First-principles data

Task: estimate the DFT-PBEsol result for tetragonal praseodymium nickel germanide (PrNi2Ge2) [I4/mmm].
Answer: density of states within about 0.4 eV of the Fermi energy 1.830 states/eV per atom, near-EF spin polarization 57.63 % and maximum spin magnetic moment on a single atom 1.951 μ_B

Task: estimate the DFT-PBEsol result for trigonal indium cadmium titanium chloride (InCdTiCl6) [P312].
Answer: theoretical energy gap 0.00 eV